Simulation summary

With r²SCAN, we obtain for Li2Nb3O3 [P2/m] a net moment of 0.0 μB per atom. With r²SCAN+rVV10, we obtain for trigonal palladium dioxide [P-3m1] a net moment of 0.0 μB per atom. With r²SCAN+rVV10, we obtain for rhombohedral Au4S [R-3m] a net moment of 0.0 μB per atom. With r²SCAN+U, we obtain for monoclinic VMnNaF7 [Cc] (remark: the magnetic order is undecided) a net moment of 0.0 μB per atom.